Simulation summary

ordered Sn0.5Si0.25Ge0.25O2 in #71 / DFT (r2SCAN) / mass density 6.266 g/cc / mean nearest-neighbour distance 1.859 Å
SrPd2AsSb in #107 / DFT (r2SCAN) / V/N 21.8 A^3/atom
Gd2SeP in R-3m, +0.5% biaxial strain in the (0001) plane / DFT-PBEsol / strain along the (0001) plane normal -0.462 %
spinel ZnCr2S4 in #227 / DFT-PBEsol / highest spin moment of any atom 2.639 Bohr magnetons
γ-MgH2, +2% biaxial strain parallel to (001), zero out-of-plane strain / hybrid DFT (HSE06) / calculated minimum direct band gap 4.809 eV
MgMnBr4, free-standing 2D crystal / DFT (r2SCAN) / highest spin moment of any atom 4.516 Bohr magnetons
Fe6CoPt in P4/mmm / EAM (force field) / V/N 11.5 A^3/atom
KLa2TaO6 in #99 / DFT-PBE / calculated minimum direct band gap 2.242 eV